We ran r2SCAN+rVV10//rev-vdW-DF2 on the CHNC* fragmentation step giving CH* + CN* on an Ru(10-11) slab (remark: the same calculation in rev-vdW-DF2 missed its lab check) and found that its activation barrier from the adsorbed reactant is 0.32 eV.